Computed values

crystal	symmetry	system	theory	remark	result
HfO₂	Pca2₁	titanium at the hafnium position next to hydrogen in an interstitial position, charge 0, spin 1/2, about C1 symmetry, nucleus: O with 1 Ti at 2.09 Å and 3 Hf at 2.11 to 2.21 Å, 2.09 Å from the atom with the most spin	hybrid DFT (HSE06)	the electron may be partly the host's own	¹⁷O A_iso 2.54 MHz; anisotropic part b of the ¹⁷O hyperfine interaction (A∥ = a_iso + 2b) -1.61 MHz; eQV_zz/h at the ¹⁷O nucleus -1.37 MHz; EFG asymmetry parameter η 0.42; atomic spin population (Voronoi partitioning) 0.007 electrons; spin-up minus spin-down p occupation in the atom's PAW sphere -0.003 electrons
alpha-Al₂O₃	-	carbon at the aluminum position next to magnesium at the aluminum position, charge +2, spin 1, about C1 symmetry, nucleus: O with 4 Al at 1.86 to 2.03 Å, 2.5 Å from the atom with the most spin	hybrid DFT (HSE06)	-	¹⁷O A_iso -8.31 MHz; anisotropic part b of the ¹⁷O hyperfine interaction (A∥ = a_iso + 2b) -9.15 MHz; atomic spin population (Voronoi partitioning) 0.102 electrons; local s-channel spin population (PAW-sphere projection) 0.003 electrons; spin-up minus spin-down p occupation in the atom's PAW sphere 0.091 electrons
w-AlN	-	carbon at the nitrogen position next to carbon at the nitrogen position, charge +3, Cs symmetry, local vibrational mode: the only one, mainly a stretch of C-C	HSE06 at r²SCAN's lattice	-	harmonic vibrational frequency 1501 cm⁻¹
non-crystalline In–Ga–Zn oxide with [In]:[Ga]:[Zn] = 1:3:6	-	H atom (of a hydroxyl; nearest O at 0.981 and 1.69 Å; its O has Ga at 1.96 Å (which has 5 O), Zn at 2.11 Å (5 O)) at interstitial H (charge -1; as a hydroxyl; nearest metals Ga at 2.5 Å, Zn at 2.7 Å, Ga at 2.8 Å, Zn at 2.9 Å and In at 2.9 Å)	LAK on r²SCAN geometries	such values missed their lab check, which had only other elements; a learned potential made the glass; metals trap two of the electrons, and in HSE06 such forms are almost never as stable as charge +1; includes a lasting rearrangement of the glass	C_Q(²H) 0.235 MHz; EFG asymmetry parameter η 0.04
amorphous SiBCN network in which 8% of the atoms are hydrogen (simulation cell Si₂₈B₂₄N₅₄C₈H₁₀)	-	reaction Si-N + CH3OH → Si-OCH3 + H-N of one molecule with one Si-N bond, avg. over 3 typical bond sites	PBE0-D3(BJ) on r²SCAN+rVV10 geometries	barely checked against measurements; the glass is a bond-switching model; this glass's gap and easiest reactions may be those of defects; probably about 0.2 eV too low, to judge by coupled cluster on molecules; many such bonds gave no path; at some sites the attacked bond doesn't fully break	saddle-point energy (isolated molecule + pristine glass taken as zero) 2.60 eV; E_act with respect to the molecule's most favorable state next to the bond 2.73 eV
H₃PO₄ attack on a Ga(OH)₂(H₂O)-SbH₂ cluster representing GaSb with Ga–Sb bond rupture in aqueous medium	-	microsolvated by 3 extra waters, 1 mol/L etchant, metal binds the entering ligand first	LC-ωPBE-D3(BJ)/SMD//B3LYP-D4	this method missed its lab check; in ωB97M-V/SMD it lies below a neighboring minimum, so is no barrier from that side; the vibrations don't confirm a saddle; includes the metal's uptake of water; the metal may hold too few waters	relative Gibbs energy of TS3 (Ga-Sb scission, 25 °C, separated reactants = 0) 9.1 kJ/mol
gaseous TaH5	-	name: tantalum pentahydride	binary-encounter-Bethe (BEB) theory on G0W0 levels//ωB97X-D3(BJ)	not checked against measurements	σ_max (total electron-impact ionization) 7.82 Å²; position of the maximum in the electron ionisation cross-section 62 eV
the reaction CH3CH* → CH3* + CH* on Mo/Si-terminated tetragonal MoSi2(110)	-	-	RPBE//rev-vdW-DF2	-	activation energy from the adsorbed reactant 0.95 eV
W(110) with one atom added on the surface	-	reaction W(CO)6* → W(CO)6(g) at the added W atom (originally bonded to 4 W), periodic surface cell, 1.77 nm² in area	r²SCAN+rVV10	not checked against measurements; a state may be metastable	etch product desorption energy 5.36 eV
C	Fd3̄m	substitutional O on the C site at the 30° Shockley partial dislocation, Burgers vector 1/6⟨112⟩, line along ⟨110⟩, glide plane (111), core structure: glide set, with its core atoms paired along the line, one defect per 10.1 Å of line	DFT (r2SCAN)	this method missed its lab check in Si	binding energy to the dislocation in charge state 0 (positive = attractive) 3.29 eV; binding energy to the dislocation in charge state +1 (positive = attractive) 3.05 eV; binding energy to the dislocation in charge state -1 (positive = attractive) 3.91 eV
cubic GaP	-	palladium at the gallium position, total magnetic moment 2 μB for q = +1 and 3 μB for q = 0	HISS	the spin is unsure; this method missed its lab check	ε(+/0) − Ev 0.14 eV; Ec − ε(+/0) 2.40 eV
α-cristobalite SiO2(101) with 4.9 single silanols per nm²	-	reaction O-Al(OiPr)2* + H2O → O-Al(OH)(OiPr)* + iPrOH (co-reactant's ligand exchange; following O-H* + Al(OiPr)3 → O-Al(OiPr)2* + iPrOH; the grafted Al is bonded to one O and one OH of the surface), 1.63 nm² cell	transition-state theory on rev-vdW-DF2//r²SCAN+rVV10	r2SCAN+rVV10 missed its lab check on barriers; the products lie above the transition state	base-10 logarithm of the forward reaction rate constant (s⁻¹) from the adsorbed complex at 100 °C 9.8; base-10 logarithm of the forward reaction rate constant (s⁻¹) from the adsorbed complex at 200 °C 10.3; base-10 logarithm of the forward reaction rate constant (s⁻¹) from the adsorbed complex at 300 °C 10.7; base-10 logarithm of the forward reaction rate constant (s⁻¹) from the adsorbed complex at 400 °C 11.0
AB-type thermal Ru ALD on Ru(101̄5) (A = Ru(dmpd)(EtCp), B = H₂O)	-	doses: 10 Pa for 2 s then 100 Pa for 10 s, with 5 s purges, dmpd: 2,4-dimethylpentadienyl	a mean-field microkinetic model on RPBE//rev-vdW-DF2 (worse than guessing on published processes)	this model missed its lab check; every site acts as a step edge in the model; the precursor already loosens a ligand as it lands; the model has no sink for the precursor's carbon, so any that stays limits growth; no growth of Ru, with solid C favoured; that may be false, as this functional puts deposition too far uphill	net areal density of Ru atoms added per cycle at 100 °C 0.00 atoms/nm²
a 5-atom Zn cluster on bare RuAl(110)	-	lowest flat-lying form	DFT (PBEsol)	-	closest Zn···Zn contact within the cluster 2.58 Å; shortest distance to a surface Ru atom 2.44 Å; sum of the Bader charges of the cluster atoms 0.27 e; net spin magnetisation of the cluster by Hirshfeld partitioning 0.0 μ_B; adhesion energy of the cluster to the support, without cluster relaxation energy (positive = attractive) 9.51 eV
non-crystalline In–Ga–Zn oxide with [In]:[Ga]:[Zn] = 1:4:1	-	O atom (bonded to 2 Ga and 1 Zn; 3.74 Å from the defect) at interstitial H (charge -1; as a hydroxyl; nearest metals Ga at 2.4 Å, Zn at 2.5 Å, Ga at 2.8 Å, In at 2.8 Å and Zn at 3.0 Å)	DFT (r2SCAN)	not checked against measurements; a learned potential made the glass; metals trap two of the electrons, and in HSE06 such forms are almost never as stable as charge +1; without the cell's charged background, about 0.2 eV higher per unit of positive charge; with the core hole its sign may differ	O 1s binding energy shift without final-state effects, relative to the O average in the defect-free film -0.18 eV; O 1s binding energy shift in the initial-state approximation, relative to the same atom without the defect 0.00 eV
amorphous In-Zn mixed oxide with a molar In-to-Zn ratio of 5:1	-	interstitial H (charge -1)	DFT (r2SCAN)	not checked against measurements; a learned potential made the glass; without the cell's charged background, about 0.2 eV higher per unit of positive charge; with the core hole its sign may differ; some sites aren't minima in HSE06; some sites include a lasting rearrangement of the glass; most sites probably have a lower form	average over 30 defect sites of the mean initial-state O 1s core-level binding-energy shift of O atoms within 4 Å of the defect, relative to the same atoms without the defect -0.08 eV; initial-state O 1s core-level shift (CLS) in binding energy, averaged over O within a 4 Å radius of the defect versus the same atoms in the pristine host, lowest among 30 defect sites -0.24 eV; maximum over 30 defect sites of the mean initial-state O 1s core-level binding-energy shift of O atoms within 4 Å of the defect, relative to the same atoms without the defect 0.19 eV